Computed values

Calculations on Hf2TaB2C2 in Immm with PBE yield a density of 12.41 g/cm³, a cohesive energy of 7.35 eV/atom and a states at Fermi level of 0.36 per eV per atom.

With r2SCAN, we obtain for Rh1 Sn1 Y1 in P6̄2m a net moment of 0.00 μB per atom.

Calculations on KGd2N2 in I4/mmm with r2SCAN (remark: the magnetic order is undecided) yield a largest atomic moment of 6.87 μB, a magnetisation of 0.00 T, a size of the spin polarisation at Fermi level of 0.0 % and a lead of parallel spins over the best other order of -1 meV per magnetic atom.

With r²SCAN+U, we obtain for murdochite-type Ni₆MnO₈ a largest atomic moment of 2.66 μB, a magnetisation of 0.24 T and a lead of parallel spins over the best other order of -93 meV per magnetic atom.